DFT results

Within r2SCAN-D4//ωB97X-D3(BJ), gaseous ReCl (name: rhenium monochloride) (remark: a ground state's spin is unsure) is found to have an electronic energy of the septet relative to the quintet of -0.31 eV.

gaseous Mo(OH)⁻ (quintet, anion of: hydroxomolybdenum) was studied in B2GP-PLYP-D3(BJ)//ωB97X-D3(BJ), where its electronic energy of the septet relative to the quintet equals 0.32 eV.

gaseous FeOF⁺ (quintet, cation of: fluorooxoiron) was studied in B2GP-PLYP-D3(BJ)//ωB97X-D3(BJ) (remark: a ground state's spin is unsure; spin-contaminated; an electronic state is unsure), where its electronic energy of the septet relative to the quintet equals -0.09 eV.

Within ωB97M-V//ωB97X-D3(BJ), gaseous Mo(acac)⁻ (quintet, anion of: (acetylacetonato)molybdenum) (remark: a ground state's spin is unsure; spin-contaminated) is found to have an electronic energy of the septet relative to the quintet of -0.02 eV.

gaseous Mo(CO) (name: carbonylmolybdenum) was studied in r2SCAN-D4//ωB97X-D3(BJ), where its electronic energy of the septet relative to the quintet equals 0.23 eV.

Within PBE0-D3(BJ)//ωB97X-D3(BJ), gaseous CrH⁻ (quintet, anion of: chromium monohydride) (remark: a ground state's spin is unsure) is found to have an electronic energy of the septet relative to the quintet of -0.03 eV.

Within PBE0-D3(BJ)//ωB97X-D3(BJ), gaseous Mo(OEt)⁻ (quintet, anion of: ethoxomolybdenum) is found to have an electronic energy of the septet relative to the quintet of 0.03 eV.

gaseous Mo(PF3) (name: (trifluorophosphine)molybdenum) was studied in B2GP-PLYP-D3(BJ)//ωB97X-D3(BJ) (remark: a ground state's spin is unsure), where its electronic energy of the septet relative to the quintet equals 0.12 eV.

gaseous MoF⁻ (quintet, anion of: molybdenum monofluoride) was studied in ωB97M-V//ωB97X-D3(BJ) (remark: a ground state's spin is unsure), where its electronic energy of the septet relative to the quintet equals 0.25 eV.

Within ωB97M-V//ωB97X-D3(BJ), gaseous Mn(allyl)2⁻ (quintet, anion of: bis(allyl)manganese) (remark: a ground state's spin is unsure) is found to have an electronic energy of the septet relative to the quintet of 0.33 eV.

gaseous Mo(OMe)⁻ (quintet, anion of: methoxomolybdenum) was studied in PBE0-D3(BJ)//ωB97X-D3(BJ), where its electronic energy of the septet relative to the quintet equals 0.06 eV.

gaseous Mo(dmae)⁻ (quintet, rearranged, anion of: (2-dimethylaminoethoxo)molybdenum) was studied in PBE0-D3(BJ)//ωB97X-D3(BJ) (remark: a ground state's spin is unsure), where its electronic energy of the septet relative to the quintet equals -0.04 eV.

gaseous ReH2⁺ (quintet, cation of: rhenium dihydride) was studied in r2SCAN-D4//ωB97X-D3(BJ), where its electronic energy of the septet relative to the quintet equals 0.43 eV.

Within PBE0-D3(BJ)//ωB97X-D3(BJ), gaseous ReF (name: rhenium monofluoride) (remark: a ground state's spin is unsure) is found to have an electronic energy of the septet relative to the quintet of 0.03 eV.

gaseous W(PF3) (name: (trifluorophosphine)tungsten) was studied in r2SCAN-D4//ωB97X-D3(BJ) (remark: a ground state's spin is unsure), where its electronic energy of the septet relative to the quintet equals 0.05 eV.

gaseous MnCp(NH2)⁻ (quintet, anion of: amido(cyclopentadienyl)manganese) was studied in PBE0-D3(BJ)//ωB97X-D3(BJ), where its electronic energy of the septet relative to the quintet equals 0.23 eV.